{"compound": "an adatom of H on free-standing monolayer InSe", "method": "HSE06", "remark": "the same atoms are lower as another defect; such values missed their lab check", "E(+/0) - E_VBM [eV]": 1.77, "E_CBM - E(+/0) [eV]": 0.49, "vacuum-referenced (+1/0) charge transition level [eV]": -4.66, "E(0/-) - E_VBM [eV]": 1.84, "E_CBM - E(0/-) [eV]": 0.42, "vacuum-referenced (0/-1) charge transition level [eV]": -4.59}
{"compound": "bimolecular gas-phase exchange NbF5 + BCl3 → NbClF4 + BCl2F", "method": "PW6B95-D3(BJ)//ωB97X-D3(BJ)", "remark": "not checked against measurements", "enthalpy barrier at 298 K with respect to the free reactants on the singlet potential energy surface [kJ/mol]": -0.9}
{"compound": "conversion of the ring species cyclo[C(CH2CH3)CH2CH2CHCHCH]* to cyclo[C(CH2CH3)CH2CHCHCHCH]* with release of H* onto Ru(10-15)", "method": "rev-vdW-DF2", "remark": "not checked against measurements", "reaction energy relative to isolated adsorbed species, without coadsorbate interactions [eV]": -0.42}
{"compound": "process e⁻ + HfF4(AsH3) → HfF3(AsH3)⁻ + F (DEA, gas phase, product anion as loosely associated fragments)", "method": "B2GP-PLYP-D3(BJ)//ωB97X-D3(BJ)", "remark": "not checked against measurements", "thermochemical threshold Eth(0 K) [eV]": 5.97}
{"compound": "ruthenium substituted on the Al sublattice at the symmetric (101)[010] tilt grain boundary in θ-CuAl2", "system": "solute coverage of 1.08 nm⁻²", "method": "r²SCAN + Landauer transport", "remark": "this method missed its lab check on pure metals' clean boundaries; a lower structure of the clean boundary exists; may not be converged", "solute-induced increase in specific grain boundary resistance [fΩ m²]": 0.112, "resistance-area product [fΩ m²]": 0.780, "mean electron reflection probability [%]": 43.3, "area-normalized Landauer conductance [×10¹⁵ S/m²]": 0.5543}
{"compound": "amorphous InGaZnO4 of low density (4.75 g/cm³)", "system": "Ga atom (with a share of the trapped electrons; neighbours O at 1.84, 1.84 and 1.95 Å; nearest metal In at 2.68 Å; 1.63 Å from the defect) at an O vacancy (charge 0; the missing O was bonded to 1 In and 2 Ga; nearest metals In at 1.6 Å, Ga at 1.6 Å, Ga at 2.5 Å, Ga at 3.3 Å and Ga at 3.6 Å)", "method": "r²SCAN ΔSCF", "remark": "not checked against measurements; a learned potential made the glass; includes a lasting rearrangement of the glass", "Ga 2p binding energy relative to the average for gallium in the defect-free film [eV]": -0.82}
{"compound": "thermal ALD of Rh on Rh(111) from Rh(CH2CHCH2)3, then O2", "system": "doses: 10 Pa for 2 s then 100 Pa for 10 s, with 5 s purges", "method": "a mean-field microkinetic model on RPBE//rev-vdW-DF2 (worse than guessing on published processes)", "remark": "this model missed its lab check; depends on steps whose barriers are unknown; the model has no sink for the precursor's carbon, so any that stays limits growth; etching; that may be false, as this functional puts deposition too far uphill; the outcome rests on a by-product's vapour pressure, which is very unsure; etching may be this functional's error", "net GPC (Rh, 400 °C) [atoms/nm²]": -1.5}
{"compound": "gas-phase H2 activation by Ir(acac)(cod) leading to the oxidative addition product IrH2(acac)(cod)", "system": "acac: acetylacetonate, cod: 1,5-cyclooctadiene", "method": "r²SCAN-D4//ωB97X-D3(BJ)", "remark": "the same calculation in ωB97M-V missed its lab check on activation energies", "enthalpy barrier at 298 K with respect to the free reactants on the singlet potential energy surface [kJ/mol]": 45.1}
{"compound": "an isolated pair of neutral Si and Mo atoms", "system": "lowest electronic state found, positive if the Mo end is positive", "method": "scalar-relativistic r²SCAN", "dipole moment at a separation of 1.1 Å [D]": 2.08, "dipole moment at a separation of 1.2 Å [D]": 2.18, "dipole moment at a separation of 1.3 Å [D]": -1.45, "dipole moment at a separation of 1.4 Å [D]": -0.65, "dipole moment at a separation of 1.5 Å [D]": -0.05, "dipole moment at a separation of 1.6 Å [D]": 0.43}
{"compound": "surface-bound HN(CH3)2 on silicon-terminated C54-TiSi2(111)", "method": "detailed balance with unit sticking on optB88-vdW//rev-vdW-DF2", "remark": "the same calculation in rev-vdW-DF2 missed its lab check on binding energies", "log10 of the thermal desorption rate constant k_des in s⁻¹ at 200 °C": 7.0, "log10 of the thermal desorption rate constant k_des in s⁻¹ at 300 °C": 8.6, "log10 of the thermal desorption rate constant k_des in s⁻¹ at 400 °C": 9.7}
{"compound": "substrate-free ultrathin film of anatase-type TiO2 (parent space group I41/amd, (112) orientation, 6 cation layers)", "system": "H2O coverage of 3 per 29 Å² on each side", "method": "r²SCAN+rVV10", "remark": "not checked against measurements", "mean net Bader charge of H2O attached to 1 cation at the surface [e]": 0.01}
{"compound": "INT2 structure on the aqueous-phase pathway for Ti–O scission of Ti(OH)3-OTi(OH)3 (a molecular model of TiO2) by the HF2⁻ anion", "system": "3 further explicit waters, etchant at 1 mol/L, a path on which the metal first binds the new group; at this point: with the bond whole and a new group other than water on the metal", "method": "B3LYP-D4/C-PCM", "internuclear distance of the scissile Ti–O bond to the leaving group [Å]": 1.922}
{"compound": "SiHCH3* → SiCH3* + H* on Si-terminated TiSi(210) (b < c < a)", "method": "optB88-vdW//rev-vdW-DF2", "remark": "not checked against measurements", "reaction energy relative to isolated adsorbed species, without coadsorbate interactions [eV]": 0.40}
{"compound": "Pca2₁ HfO2 with an uncompensated oxygen-vacancy concentration of 3.12% of the O sublattice", "system": "Hf32O62 cell, film with (111) orientation at +2% equibiaxial strain", "method": "r²SCAN+rVV10", "theoretical density [g/cm^3]": 10.311, "ω_eff of the polar phonons [cm⁻¹]": 293}
{"compound": "aqueous cleavage of the Si-N bond of Si(NH2)2-NH in the ring Si(NH2)2NH(SiH2NH) (a cluster model of silicon nitride) by HF with H3O⁺", "system": "3 additional explicit water molecules, 1 M preassociated etchant, associative pathway", "method": "ωB97M-V/SMD//B3LYP-D4", "remark": "this method missed its lab check; ωB97M-V's Si-N barriers are far below those from measured etch rates", "gas-phase ΔEel part of the activation Gibbs energy at 25 °C [kJ/mol]": 13.8, "implicit solvation term in ΔG‡ (25 °C) [kJ/mol]": -7.4, "ΔZPE term of the free-energy barrier ΔG‡ at 25 °C [kJ/mol]": 1.7, "ΔH_therm contribution to ΔG‡(25 °C) [kJ/mol]": -3.8, "−TΔS‡ at 25 °C [kJ/mol]": 8.4}
{"compound": "an extra Ag atom in amorphous As2Se3", "system": "charge +1, mean over cells", "method": "HSE06 on r²SCAN geometries", "remark": "the same calculation in r2SCAN missed its lab check; a learned potential made the glass; the guest binds to a flaw of the glass in some cells", "ΔE‡ for 10 Å migration from the lowest-energy site [eV]": 0.59}